RPBE predicts that Ir/Ir(111), single adatom at a B-type step with alternating Ir and Ni edge atoms (remark: the same calculation in r2SCAN+rVV10 missed its lab check on barriers; the adatom is metastable, as it's lower once it enters or rearranges the surface; the added element's arrangement is assumed) has a terrace hopping barrier, upper terrace of 0.367 eV, a barrier to adatom hopping along the ascending step edge, on the lower terrace side of 0.861 eV, a step-descent barrier by hopping, from the upper step edge of 0.907 eV, a Schwoebel barrier for hopping over the step edge (descent saddle less terrace saddle) of 0.235 eV, an exchange barrier for interlayer transport down the step, measured from the upper-edge site of 0.449 eV and an E$_{ES}$ (exchange), descent saddle relative to terrace saddle of -0.223 eV.
one-shot HSE06 on r2SCAN+rVV10 orbitals and geometries gives a free-standing (111) slab of polar orthorhombic (Pca21) HfO$_2$ with 4 cation layers (polar along c, 1×2 lateral cell, O²⁻ excess on the positive face and equal deficit on the negative face, each 1 per 90 Å²) (remark: not checked against measurements; the k-mesh can miss a band edge) an E$_{vac}$ − E$_{CBM}$(bulk) at the positive polar face of 2.16 eV and an electron affinity E$_{vac}$ − E$_C$ (bulk E$_C$, surface with negative bound polarization charge) of 1.80 eV.
RPBE on rescaled r2SCAN geometries predicts that the Mo_Al + O_i defect complex in tetragonal copper dialuminide [I4/mcm] (θ phase structure, 96-site supercell, 3.68 Å apart, sharing 1 host neighbour, O beside 4 Al) (remark: not checked against measurements; the interaction reaches far, so further shells and periodic images may matter) has a binding energy E$_b$ (positive values indicate an attractive interaction) of 0.218 eV.
DFT-r2SCAN gives an O atom (bonded to 1 In and 2 Zn; 2.24 Å from the defect) at interstitial H (charge -1; as a hydroxyl; nearest metals Ga at 2.3 Å, Zn at 2.4 Å, In at 2.6 Å, Zn at 2.9 Å and In at 3.0 Å) in amorphous InGaZnO4 of low density (4.75 g/cm³) (remark: not checked against measurements; a learned potential made the glass; metals trap two of the electrons, and in HSE06 such forms are almost never as stable as charge +1; without the cell's charged background, about 0.2 eV higher per unit of positive charge; with the core hole its sign may differ) an O 1s binding energy shift in the initial-state approximation, relative to the O mean in the pristine film of -0.39 eV and an O 1s BE shift (initial state only, same atom, defective minus pristine) of -0.40 eV.
DFT (LDA) predicts that Mn at the Σ27 (115)[1-10] symmetric tilt grain boundary in fcc Cu (dopant on Cu site, 3.01 dopant atoms/nm²) (remark: may depend on the cell's size) has a μ(Mn solute) of 3.38 μ_B.
RPBE//rev-vdW-DF2 gives the reaction AlBr2Cl* → AlBr2* + Cl* on Al-terminated Al3Ta(110) (remark: no saddle was found on the path) a forward barrier on the proposed reaction coordinate, measured from the adsorbed reactant of 0.31 eV and an apparent barrier along the proposed path, referenced to the gas-phase reactant of -1.17 eV.
LAK + Landauer transport gives the Σ19 (116)[1-10] symmetric tilt grain boundary in bcc Mo (remark: the same calculation in r2SCAN missed its lab check) a resistance-area product of 0.902 fΩ m², an average electron reflection coefficient of 51.8 % and a G/A (Landauer) of 0.5750 ×10¹⁵ S/m².
CCSD(T)//ωB97X-D3(BJ) predicts that the gas-phase dissociative ionization e⁻ + SiH2(NMe2)2 → SiH(NMe2)2 + H⁺ + 2 e⁻ (remark: not checked against measurements) has an E$_{th}$ (thermochemical, 0 K) of 17.53 eV.